Simulation summary

EtCp–SiI₃ bond cleavage in adsorbed cyclo[C(CH₂CH₃)(SiI₃)CHCHCHCH] on Si-terminated NiSi₂(111) (both fragments adsorbed); RPBE//rev-vdW-DF2; Ea,app (from the gas-phase reactant) 1.27 eV
reaction RuCp2* → Ru(Cp)* + (Cp)* on Ru(0001) precovered with 1.3 (Cp) per nm², surface cell area 1.59 nm²; RPBE//rev-vdW-DF2 (remark: DFT didn't follow the whole path); Ea,app (from the gas-phase reactant) 2.46 eV
reaction Ir(EtCp)(cod)* → Ir(cod)* + (EtCp)* on Ir(111) precovered with 1.2 (EtCp) per nm², 1.61 nm² cell, cod: 1,5-cyclooctadiene; r2SCAN+rVV10//rev-vdW-DF2 (remark: the same calculation in rev-vdW-DF2 missed its lab check on clean surfaces' barriers; the barrier may be too high, as the path starts above the reactants' lowest state; any barrier to entering the layer is left out; the saddle is mainly another motion than the bond's breaking); Ea,app (from the gas-phase reactant) -0.31 eV
reaction Mo(CH2CHCH2)Cp(CO)2* → Mo(CH2CHCH2)(CO)2* + (Cp)* on Mo(110) precovered with 11.4 H per nm², surface cell area 1.75 nm²; RPBE//rev-vdW-DF2 (remark: a lower path may have been missed; only an estimate, as no saddle converged; DFT didn't follow the whole path); Ea,app (from the gas-phase reactant) 3.31 eV
elementary step CO₂* + * → CO* + O* on NbSi₂(10-12) with Si termination; rev-vdW-DF2 (remark: this method missed its lab check); Ea,app (from the gas-phase reactant) -0.41 eV
the reaction BH2OC(CH3)(CHC(CH3)(O))* → BHOC(CH3)(CHC(CH3)(O))* + H* on Cu(111); RPBE//rev-vdW-DF2; Ea,app (from the gas-phase reactant) 1.83 eV
MoOI₄* → MoI₄* + O* on the Si-terminated tetragonal MoSi₂(112) surface; optB88-vdW//rev-vdW-DF2 (remark: the same calculation in rev-vdW-DF2 missed its lab check; an earlier saddle may be higher); Ea,app (from the gas-phase reactant) -3.90 eV
Al(C₂H₅)₃_ad → Al(C₂H₅)₂_ad + C₂H₅_ad on CuAl₂(001) (θ phase, Al-terminated, 2.2 preadsorbed acac/nm²), 1.83 nm² cell, acac: acetylacetonate; rev-vdW-DF2 (remark: this method missed its lab check on clean surfaces' barriers; the layer has a lower arrangement that the search missed; the surface itself rearranges; the layer rearranges into a higher form than its reference, and a lower one may exist; only an estimate, as no saddle converged); Ea,app (from the gas-phase reactant) -0.31 eV
cyclo[CH₂CH₂CH₂CH₂CH₂CH₂]* → cyclo[CH₂CH₂CH₂CH₂CH₂CH]* + H* on Rh(211); RPBE//rev-vdW-DF2; Ea,app (from the gas-phase reactant) 0.85 eV
*SiCl₂F₂ → *SiCl₂F + *F on the Ni/Si-terminated NiSi(111) facet; RPBE//rev-vdW-DF2 (remark: the saddle is mainly another motion than the bond's breaking); Ea,app (from the gas-phase reactant) 1.07 eV
*AlF₂I → *AlFI + *F on the Al/Ni-terminated NiAl(110) facet; optB88-vdW//rev-vdW-DF2 (remark: the same calculation in rev-vdW-DF2 missed its lab check; the top lies below the separated reactants or products); Ea,app (from the gas-phase reactant) -1.37 eV
dissociation of adsorbed SiCl₃F into adsorbed SiCl₂F and adsorbed Cl on the Si-terminated (021) surface of C49-TiSi₂ (indexed with a < c < b); RPBE//rev-vdW-DF2 (remark: the saddle is mainly another motion than the bond's breaking); Ea,app (from the gas-phase reactant) 1.06 eV
reaction CoCp(CO)2* → Co(cyclo[CCHCHCHCH])(CO)2* + H* on Si-terminated CoSi2(111) precovered with 16.1 Si per nm², surface cell area 1.49 nm²; RPBE//rev-vdW-DF2 (remark: the barrier may be too high, as the path starts above the reactants' lowest state; the barrier may be too low, as DFT didn't follow the whole path); Ea,app (from the gas-phase reactant) 1.33 eV
reaction cyclo[CH2CH2CH2CH2CH2]* → cyclo[CH2CH2CH2CH2CH]* + H* on Si-terminated ZrSi2(021) (axes c < a < b); RPBE//rev-vdW-DF2 (remark: the barrier may be too low, as DFT didn't follow the whole path); Ea,app (from the gas-phase reactant) 1.70 eV
reaction Ru(acac)2(CO)2* → Ru(CH3C(O)CC(CH3)O)(acac)(CO)2* + H* on Al-terminated RuAl(100) precovered with 1.9 acac per nm², 1.61 nm² cell, acac: acetylacetonate; RPBE//rev-vdW-DF2 (remark: the barrier may be too high, as the path starts above the reactants' lowest state; any barrier to entering the layer is left out); Ea,app (from the gas-phase reactant) 1.77 eV
SiFI₃* → SiFI₂* + I* on the Si-terminated tetragonal WSi₂(112) surface; RPBE//rev-vdW-DF2 (remark: the saddle is mainly another motion than the bond's breaking); Ea,app (from the gas-phase reactant) 0.66 eV